amorphous In-Ga-O with In:Ga = 3:1, O atom (bonded to 3 In and 1 Ga; 2.81 Å from the defect) at an O vacancy holding one H (charge +1; as H on metal; the missing O was bonded to 1 In and 2 Ga; nearest metals Ga at 1.8 Å, Ga at 2.2 Å, In at 2.3 Å, In at 3.2 Å and Ga at 3.2 Å)
functional: r²SCAN
remark: not checked against measurements; a learned potential made the glass; without the cell's charged background, about 0.2 eV higher per unit of positive charge; with the core hole its sign may differ
initial-state O 1s binding-energy shift (relative to its element's mean in the defect-free film): 0.79 eV
initial-state O 1s binding-energy shift (relative to the same atom without the defect): 0.06 eV

amorphous InGaZnO_x (In/Ga/Zn molar ratio 5/1/6), O atom (bonded to 2 In, 1 Ga and 1 Zn; to 1 In, 1 Ga and 1 Zn without the defect; 2.81 Å from the defect) at an O vacancy (charge 0; the missing O was bonded to 1 In, 1 Ga and 1 Zn; nearest metals Ga at 1.5 Å, Zn at 1.7 Å, In at 2.4 Å, Zn at 3.2 Å and In at 3.7 Å)
functional: r²SCAN
remark: not checked against measurements; a learned potential made the glass; with the core hole its sign may differ
initial-state O 1s binding-energy shift (relative to its element's mean in the defect-free film): 0.17 eV
initial-state O 1s binding-energy shift (relative to the same atom without the defect): -0.05 eV

amorphous InGaZnO_x (In/Ga/Zn molar ratio 2/2/1), O atom (bonded to 3 In and 1 Zn; 2.71 Å from the defect) at interstitial H (charge -1; as H on metal; nearest metals In at 1.9 Å, In at 2.0 Å, In at 2.2 Å, Zn at 2.9 Å and Ga at 3.2 Å)
functional: r²SCAN
remark: not checked against measurements; a learned potential made the glass; usually not the lowest form at this charge; without the cell's charged background, about 0.2 eV higher per unit of positive charge; with the core hole its sign may differ
initial-state O 1s binding-energy shift (relative to its element's mean in the defect-free film): 0.09 eV
initial-state O 1s binding-energy shift (relative to the same atom without the defect): -0.37 eV

amorphous In-Ga-Zn oxide (In:Ga:Zn = 1:1:4), O atom (bonded to 1 In and 3 Zn; 3.05 Å from the defect) at an O vacancy holding one H (charge -1; as H on metal; the missing O was bonded to 4 Zn; nearest metals Zn at 1.9 Å, Zn at 2.1 Å, Zn at 2.1 Å, Zn at 2.8 Å and Zn at 3.0 Å)
functional: r²SCAN
remark: not checked against measurements; a learned potential made the glass; it may ionize in a larger cell; metals trap two of the electrons, and in HSE06 such forms are almost never as stable as charge +1; without the cell's charged background, about 0.2 eV higher per unit of positive charge; with the core hole its sign may differ
initial-state O 1s binding-energy shift (relative to its element's mean in the defect-free film): -0.09 eV
initial-state O 1s binding-energy shift (relative to the same atom without the defect): 0.10 eV

non-crystalline In2O3, O atom (neighbours In at 2.08 Å (which has 5 O), In at 2.09 Å (6 O), In at 2.21 Å (5 O); 3.61 Å from the defect) at an O vacancy (charge 0; the missing O was bonded to 3 In; nearest metals In at 1.9 Å, In at 2.4 Å, In at 3.1 Å, In at 3.7 Å and In at 3.8 Å)
functional: r²SCAN
remark: not checked against measurements; a learned potential made the glass; the structure isn't a minimum in HSE06; it may ionize in a larger cell; includes a lasting rearrangement of the glass; with the core hole its sign may differ
initial-state O 1s binding-energy shift (relative to its element's mean in the defect-free film): -0.24 eV
initial-state O 1s binding-energy shift (relative to the same atom without the defect): -0.47 eV

non-crystalline InGaZnO4, O atom (bonded to 1 In, 1 Ga and 2 Zn; 3.25 Å from the defect) at interstitial H (charge -1; as a hydroxyl; nearest metals In at 2.5 Å, Ga at 2.6 Å, Ga at 2.7 Å, In at 2.8 Å and Ga at 2.9 Å)
functional: r²SCAN
remark: not checked against measurements; a learned potential made the glass; metals trap two of the electrons, and in HSE06 such forms are almost never as stable as charge +1; without the cell's charged background, about 0.2 eV higher per unit of positive charge; with the core hole its sign may differ
initial-state O 1s binding-energy shift (relative to its element's mean in the defect-free film): 0.00 eV
initial-state O 1s binding-energy shift (relative to the same atom without the defect): -0.03 eV

amorphous In-Ga-Zn oxide (In:Ga:Zn = 10:1:1), O atom (bonded to 4 In; 3.12 Å from the defect) at an O vacancy holding two H (charge +2; as one H on metal and a hydroxyl; the missing O was bonded to 4 In; nearest metals In at 2.1 Å, In at 2.2 Å, In at 2.3 Å, In at 2.3 Å and In at 3.4 Å)
functional: r²SCAN
remark: not checked against measurements; a learned potential made the glass; without the cell's charged background, about 0.2 eV higher per unit of positive charge; with the core hole its sign may differ
initial-state O 1s binding-energy shift (relative to its element's mean in the defect-free film): 0.55 eV
initial-state O 1s binding-energy shift (relative to the same atom without the defect): 0.16 eV

amorphous Ga-Zn-O with Ga:Zn = 1:1, O atom (bonded to 2 Ga and 1 Zn; 3.99 Å from the defect) at interstitial H (charge -1; as a hydroxyl; nearest metals Ga at 2.4 Å, Ga at 2.5 Å, Zn at 2.5 Å, Ga at 2.7 Å and Ga at 2.9 Å)
functional: r²SCAN
remark: not checked against measurements; a learned potential made the glass; metals trap two of the electrons, and in HSE06 such forms are almost never as stable as charge +1; includes a lasting rearrangement of the glass; without the cell's charged background, about 0.2 eV higher per unit of positive charge; with the core hole its sign may differ
initial-state O 1s binding-energy shift (relative to its element's mean in the defect-free film): -0.10 eV
initial-state O 1s binding-energy shift (relative to the same atom without the defect): 0.08 eV

amorphous InGaZnO_x (In/Ga/Zn molar ratio 4/1/1), O atom (bonded to 2 In and 2 Zn; 3.64 Å from the defect) at an O vacancy holding two H (charge +2; as one H on metal and a hydroxyl; the missing O was bonded to 3 In and 1 Zn; nearest metals Zn at 1.9 Å, In at 2.1 Å, In at 2.2 Å, In at 2.4 Å and In at 3.6 Å)
functional: r²SCAN
remark: not checked against measurements; a learned potential made the glass; without the cell's charged background, about 0.2 eV higher per unit of positive charge; with the core hole its sign may differ
initial-state O 1s binding-energy shift (relative to its element's mean in the defect-free film): 0.04 eV
initial-state O 1s binding-energy shift (relative to the same atom without the defect): 0.21 eV

amorphous In-Ga oxide (In:Ga = 1:2), O atom (bonded to 2 In and 2 Ga; 3.08 Å from the defect) at an O vacancy holding one H (charge +1; as H on metal; the missing O was bonded to 2 In and 1 Ga; nearest metals Ga at 1.9 Å, In at 2.2 Å, In at 2.4 Å, Ga at 3.0 Å and Ga at 3.4 Å)
functional: r²SCAN
remark: not checked against measurements; a learned potential made the glass; without the cell's charged background, about 0.2 eV higher per unit of positive charge; with the core hole its sign may differ
initial-state O 1s binding-energy shift (relative to its element's mean in the defect-free film): 0.69 eV
initial-state O 1s binding-energy shift (relative to the same atom without the defect): 0.21 eV

amorphous In-Ga-Zn oxide (In:Ga:Zn = 2:1:2), O atom (bonded to 2 In and 2 Zn; 3.54 Å from the defect) at an O vacancy (charge 0; the missing O was bonded to 2 In and 2 Zn; nearest metals Zn at 1.6 Å, Zn at 1.7 Å, In at 1.9 Å, In at 2.6 Å and Ga at 3.4 Å)
functional: r²SCAN
remark: not checked against measurements; a learned potential made the glass; with the core hole its sign may differ
initial-state O 1s binding-energy shift (relative to its element's mean in the defect-free film): 0.01 eV
initial-state O 1s binding-energy shift (relative to the same atom without the defect): -0.14 eV

amorphous InGaZnO_x (In/Ga/Zn molar ratio 1/3/6), O atom (bonded to 1 In, 1 Ga and 1 Zn; 3.66 Å from the defect) at interstitial H (charge +1; as a hydroxyl; nearest metals Ga at 2.4 Å, In at 2.6 Å, In at 2.6 Å, Zn at 2.7 Å and Zn at 2.9 Å)
functional: r²SCAN
remark: not checked against measurements; a learned potential made the glass; without the cell's charged background, about 0.2 eV higher per unit of positive charge; with the core hole its sign may differ
initial-state O 1s binding-energy shift (relative to its element's mean in the defect-free film): 0.00 eV
initial-state O 1s binding-energy shift (relative to the same atom without the defect): 0.25 eV

amorphous In-Ga-O with In:Ga = 2:1, O atom (bonded to 3 In and 1 Ga; 3.16 Å from the defect) at an O vacancy (charge 0; the missing O was bonded to 2 In and 1 Ga; nearest metals In at 1.5 Å, In at 1.8 Å, Ga at 1.9 Å, Ga at 3.5 Å and In at 3.6 Å)
functional: r²SCAN
remark: not checked against measurements; a learned potential made the glass; with the core hole its sign may differ
initial-state O 1s binding-energy shift (relative to its element's mean in the defect-free film): 0.15 eV
initial-state O 1s binding-energy shift (relative to the same atom without the defect): 0.05 eV

amorphous InGaZnO_x (In/Ga/Zn molar ratio 1/2/1), O atom (bonded to 3 In; 3.04 Å from the defect) at interstitial H (charge -1; as a hydroxyl; nearest metals Ga at 2.3 Å, In at 2.4 Å, Ga at 2.6 Å, Zn at 2.6 Å and In at 2.6 Å)
functional: r²SCAN
remark: not checked against measurements; a learned potential made the glass; metals trap two of the electrons, and in HSE06 such forms are almost never as stable as charge +1; includes a lasting rearrangement of the glass; without the cell's charged background, about 0.2 eV higher per unit of positive charge; with the core hole its sign may differ
initial-state O 1s binding-energy shift (relative to its element's mean in the defect-free film): -0.54 eV
initial-state O 1s binding-energy shift (relative to the same atom without the defect): 0.10 eV

amorphous In-Ga-Zn oxide (In:Ga:Zn = 1:4:1), O atom (bonded to 3 Ga; to 1 In and 3 Ga without the defect; 3.28 Å from the defect) at an O vacancy (charge +2; the missing O was bonded to 1 In and 2 Ga; nearest metals Ga at 2.4 Å, In at 2.5 Å, Ga at 2.9 Å, Ga at 2.9 Å and Ga at 3.3 Å)
functional: r²SCAN
remark: not checked against measurements; a learned potential made the glass; without the cell's charged background, about 0.2 eV higher per unit of positive charge; with the core hole its sign may differ
initial-state O 1s binding-energy shift (relative to its element's mean in the defect-free film): 0.43 eV
initial-state O 1s binding-energy shift (relative to the same atom without the defect): 0.29 eV

amorphous InGaZnO_x (In/Ga/Zn molar ratio 5/1/3), O atom (bonded to 2 In and 1 Zn; 2.33 Å from the defect) at an O vacancy (charge 0; the missing O was bonded to 2 In, 1 Ga and 1 Zn; nearest metals In at 1.6 Å, In at 2.0 Å, Zn at 2.5 Å, Ga at 2.8 Å and Zn at 3.6 Å)
functional: r²SCAN
remark: not checked against measurements; a learned potential made the glass; with the core hole its sign may differ
initial-state O 1s binding-energy shift (relative to its element's mean in the defect-free film): -0.38 eV
initial-state O 1s binding-energy shift (relative to the same atom without the defect): 0.38 eV